1. (101) surface of α-cristobalite SiO2 with a single-silanol density of 4.9 nm⁻², C atom (in CH3O3S; bonded to 3 H and S) of the adsorbed product of the step OH* + MeSO3H → O3SMe* + H2O, at a coverage of 0.61/nm²: r²SCAN on r²SCAN+rVV10 geometries (remark: the product may have lower forms) Bader charge of C (ground state) -0.16 e, Bader charge of C (with the core hole, counting its charge) -1.19 e, adsorbate's gain of Bader electrons with the core hole (which overstates the charge transfer) 0.08
2. glassy Ga2O3, O atom (bonded to 3 Ga; 3.08 Å from the defect) (the 2nd highest in coupling of 3 such) at an O vacancy (charge 0; the missing O was bonded to 3 Ga; nearest metals Ga at 1.3 Å, Ga at 1.8 Å, Ga at 1.9 Å, Ga at 3.2 Å and Ga at 3.4 Å): HSE06 on r²SCAN geometries (remark: such values missed their lab check; a learned potential made the glass; includes a lasting rearrangement of the glass) quadrupole coupling C_Q of ¹⁷O 6.04 MHz
3. ReO3⁻ + OH channel of dissociative attachment to ReO3(OH) in the gas phase: r²SCAN-D4//ωB97X-D3(BJ) (remark: not checked against measurements) thermochemical threshold energy at 0 K 1.48 eV
4. fully strained Si0.75Ge0.25(001)-(2×1) on the Si lattice, H-covered, in-plane strain −1.0%, reaction PH3(g) + H* → PH2* + H2(g) (exchange with a surface group; the two bonds swap partners) at a surface Si atom, surface cell area 2.36 nm²: HSE06-D3(BJ)//r²SCAN+rVV10 (remark: not checked against measurements; one random arrangement of the alloy) activation barrier (from the adsorbed state) 2.13 eV, transition-state energy (relative to the separated reactants) 1.82 eV, reverse barrier (from the adsorbed products) 2.23 eV, overall barrier (largest rise from any state to a later one, desorption included) 2.13 eV